Computed values

- tetragonal TiO2 (titanium(IV) oxide) (space group I41/amd, No. 141), anatase, shearing (010) planes in the [100] direction, other stresses allowed to relax: DFT (r2SCAN) (remark: past the first instability in r2SCAN) length of the most stretched Ti–O bond at 17.5% shear strain 1.959 Å, length of the most stretched Ti–O bond at 21% shear strain 1.971 Å, length of the most stretched Ti–O bond at 24.5% shear strain 1.987 Å, length of the most stretched Ti–O bond at 28% shear strain 2.007 Å, length of the most stretched Ti–O bond at 31.5% shear strain 2.030 Å, length of the most stretched Ti–O bond at 35% shear strain 2.059 Å